Computed values

triclinic RbF4 [P1]; DFT-r2SCAN; mean electron effective mass: 2.80 electron masses
Cs4HgP2S8 [P-1]; r²SCAN+rVV10; electron mass (at 21° from a): 1.1 m_e; electron mass (at 25° from [110]): 1.6 m_e; electron mass (at 13° from the normal to the ab plane): 6.3 m_e
trigonal Sc3As2P [P-3m1]; DFT-r2SCAN; elastic constant (C11): 175 GPa; elastic constant (C12): 49.1 GPa; elastic constant (C13): 61.4 GPa; elastic constant (C33): 163 GPa; elastic constant (C44): 75.5 GPa; elastic constant (C14): 16.8 GPa
RbTl4F12 [Im-3m]; DFT-r2SCAN; mean Bader basin volume (Rb): 23.4 Å³; mean Bader basin volume (Tl): 16.4 Å³; mean Bader basin volume (F): 16.5 Å³
rhombohedral BaCuF6 [R-3m]; DFT-r2SCAN; mean Bader charge (Ba): 1.78 e; mean Bader charge (Cu): 1.83 e; mean Bader charge (F): -0.60 e
monoclinic CsLiCeSe3 [P2_1/m]; r²SCAN+rVV10 shifted to the HSE06 gap; refractive index at long wavelengths: 2.34; electronic permittivity: 5.46; refractive index at 589 nm: 2.97; birefringence at long wavelengths: 0.267; birefringence at 589 nm: 0.844; onset of direct absorption at 1 per μm: 2.08 eV
RbPaI2Br8 [P-1]; r²SCAN+rVV10; energy above hull: 29 meV/atom; cohesive energy: 3.02 eV/atom; density: 4.49 g/cm³; formation energy with spin-orbit coupling: -1.153 eV/atom
monoclinic RbLiSnO2 [C2/m]; r²SCAN+rVV10; energy above hull: 53 meV/atom; cohesive energy: 4.02 eV/atom; density: 4.42 g/cm³; formation energy with spin-orbit coupling: -1.689 eV/atom
monoclinic K3Cu2InF9 [C2/m]; DFT-r2SCAN; magnetisation: 0.054 T; spin polarisation at Fermi level: -100 %
tetragonal CaZrAs [P4/nmm]; DFT-r2SCAN; width of hyperbolic range: 0.32 eV; mean interband ε2 from 800 to 2500 nm: 9.2
C12H6F2N2O2 [P-1]; r²SCAN+rVV10; mean Bader charge (C): 0.44 e; mean Bader charge (H): 0.17 e; mean Bader charge (O): -1.12 e; mean Bader charge (N): -1.35 e; mean Bader charge (F): -0.67 e
monoclinic TiV2Mo6 [C2/m]; DFT-r2SCAN; reflectance (450 nm): 57 %; reflectance (550 nm): 61 %; reflectance (633 nm): 61 %; reflectance (650 nm): 62 %
cubic TiRhPdCu [F-43m]; DFT-r2SCAN; reflectance (450 nm): 57 %; reflectance (550 nm): 54 %; reflectance (633 nm): 47 %; reflectance (650 nm): 48 %
TlVO(SO4)2 [P212121]; DFT-r2SCAN; field gradient Vzz (Tl): 6.18 ×10²¹ V/m²; field gradient's asymmetry (Tl): 0.33; field gradient Vzz (V): -3.05 ×10²¹ V/m²; field gradient's asymmetry (V): 0.91; quadrupole coupling size (V): 3.83 MHz; highest NQR line (V): 0.749 MHz
hexagonal Zr4InAlN2 [P-6m2]; DFT-r2SCAN; volume: 17 Å³ per atom
monoclinic Pt7Ag4 [C2/m]; DFT-r2SCAN; interband ε2 (0.5 eV): 170; interband ε2 (0.75 eV): 86; interband ε2 (1 eV): 58; interband ε2 (1.25 eV): 40; interband ε2 (1.5 eV): 30; interband ε2 (2 eV): 18
HfNb2Mn [Immm]; DFT-r2SCAN; elastic constant (C44): 88.5 GPa; elastic constant (C55): 57.7 GPa; elastic constant (C66): 36.8 GPa
orthorhombic Ca5Ga6O14 [Cmc2_1]; DFT-HSE06; calculated least direct gap: 4.91 eV; calculated band gap with spin-orbit coupling: 4.91 eV
tetragonal CuMnFeO4 [P4_122]; r²SCAN+U; formation energy: -1.5 eV per atom
Nb7B4C4 [Immm]; DFT-r2SCAN; electrons per atom (filled shells, Nb 4d): 4.0; electrons per atom (filled shells, B 2p): 2.4; electrons per atom (filled shells, C 2p): 3.2; band centre from the Fermi level (filled shells, C 2p): -4.48 eV
Zr6C4P [Cmcm]; DFT-r2SCAN; volume: 15 Å³ per atom
monoclinic Sr2Cu(SeO3)2Cl2 [P2_1/c]; DFT-r2SCAN; bulk modulus: 55 GPa
Cs2PbTa6Cl18 [R-3]; DFT-r2SCAN; elastic constant (C15): -5.2 GPa
hexagonal YRhBi [P-62m]; DFT-r2SCAN; field gradient Vzz (Y): -2.42 ×10²¹ V/m²; field gradient's asymmetry (Y): 0.67; field gradient Vzz (Bi): 20.6 ×10²¹ V/m²; field gradient's asymmetry (Bi): 0.80; quadrupole coupling size (Bi): 210 MHz; highest NQR line (Bi): 33.2 MHz